1. the reaction Rh(cyclo[CCHCHCHCH])(CO)2* → Rh(CO)2* + cyclo[CCHCHCHCH]* on Rh(100): rev-vdW-DF2 rhodium-carbon distance in the activated complex (bond being broken) 2.92 Å, ν‡ (magnitude of the imaginary frequency, fixed slab) 57 cm^-1, Q<sub>ads</sub>^TS (Bader, net) -0.59 e, zero-point vibrational energy correction to the forward reaction barrier -0.02 eV